rev-vdW-DF2 gives adsorbed CH₂CCHCO on Al/Ru-terminated RuAl(110) a net Bader charge on the adsorbate of -1.65 e, a work function change on adsorption (one adsorbate per 1.01 nm²) of -0.30 eV and a highest harmonic wavenumber of the adsorbate of 3038 cm-1.